{"formula": "fluorinated β-Ga2O3(010), with 2.9 terminal F and 8.7 bridging F per nm²", "case": "band of the antisymmetric Ga-F stretch of F bonded to two Ga (4 modes per cell), A_cell = 1.4 nm²", "xc": "r2SCAN+rVV10", "remark": "noisy force constants", "longitudinal interatomic force constant (Cartesian IFC) of the bond [eV/Å²]": 12.1}